At the HSEsol level, Sr₆SnPbO₂ (No. 225) (remark: doubtful: it includes the strain energy of another functional's geometry) shows a ΔH_mix relative to Sr₃PbO (Pm3̄m) and Sr₃SnO (Pm3̄m) of 0.097 meV atom⁻¹.